DFT results

Crystal & Case & Theory & Remark & Result \\
\hline
amorphous HfO$_{2}$ with 6.7 OH/nm² & reaction MoO2Cl2 → MoO2Cl* + Cl* at a full inhibitor layer of bis(dimethylamino)dimethylsilane (bound by SiMe2(NMe2)2 + H* → SiC4H12N* + C2H7N; 1.7 per nm²), 1.19 nm² cell, gas at 10 Pa & transition-state theory on HSE06-D3(BJ)//r2SCAN+rVV10 & not checked against measurements; from a constrained structure, not a true saddle; in the adsorbed product the ligand only bridges to the surface; no saddle was found; one patch of a glass that a learned potential made; the product can fall back, so it assumes a further step that takes 1 s; with estimated vibrations & log10 of net reaction events per site per second at 250 °C, disregarding competing reactions -0.7; log10 of net reaction events per site per second at 400 °C, disregarding competing reactions -1.8; log10 of net reaction events per site per second at 550 °C, disregarding competing reactions -3.9 \\
bare TiN(100) surface & reaction ZnEt2 → ZnEt* + Et* (ZnEt2 = diethylzinc) at a full inhibitor layer of aniline (bound by aniline → C6H6N* + ½ H2; 4.5 per nm²), less one molecule per cell,, 1.78 nm² cell & rev-vdW-DF2//r2SCAN+rVV10 & not checked against measurements & TS energy relative to separated reactants -0.03 eV; ΔE$_{TS}$, inhibited minus uninhibited surface, each at its best site -0.31 eV; ΔE, separated reactants → adsorbed products -0.42 eV \\
clean tungsten (110) surface & MoCl5 adsorbed on a full inhibitor layer of pinacolborane (bound by HBpin → BC6H12O2* + ½ H2; 2.7 per nm²), less one molecule per cell,, 1.48 nm² cell & transition-state theory on optB88-vdW//r2SCAN+rVV10 & not checked against measurements; with estimated vibrations & k$_{B}$ T² d ln k$_{des}$/dT for molecular desorption at 400 °C 6.04 eV; log10 of the first-order rate constant for molecular desorption in s⁻¹ at 250 °C -39.5; log10 of the first-order rate constant for molecular desorption in s⁻¹ at 400 °C -26.5; log10 of the first-order rate constant for molecular desorption in s⁻¹ at 550 °C -18.3 \\